Computed values

A sheet of ReMoS4 was studied in rSCAN, where its density of states within about 0.2 eV of the Fermi level equals 0.592 states/eV per atom.
Within r2SCAN, Ni5Sn intermetallic (Cmmm, no. 65) (+1% biaxial strain in the (001) plane) is found to have a longest distance from Ni to its first shell of neighbours of 2.639 Å and a strain normal to the (001) plane of -1.365 %.
CaGe4O4 (I41/amd) was studied in MACE-MPA-0 (machine-learned potential), where its volume equals 23 Å³/atom.
the niobium vanadium carbide NbV5C3 (P31m, no. 157) was studied in PET-OMAD-S (machine-learned potential), where its volume equals 11 Å³/atom.